Calculated properties

Task: estimate the optB86b-vdW result for a bilayer of ZrSSe (Se-Zr-S from the bottom) on SnS2 in AbC CaB stacking (sites lettered from the bottom, anions in capitals, strained to a common lattice) (remark: not checked against measurements; sensitive to the choice of valence shells).
Answer: interlayer sliding energy measured from the AbC AbC registry 90.09 meV per unit cell and perpendicular distance between facing atomic planes of neighbouring layers 3.632 angstrom